* CaYPdAg (F-43m): GGA-PBEsol D(E) averaged from about 0.2 eV below to about 0.2 eV above E<sub>F</sub> 0.619 states/eV per atom, mean Fermi speed 6.382 10⁵ m/s, shear modulus (VRH average) 27.72 GPa, Hill-averaged Young's modulus 73.51 GPa, elastic stiffness coefficient c<sub>11</sub> 102.6 GPa, elastic stiffness coefficient c<sub>12</sub> 54.18 GPa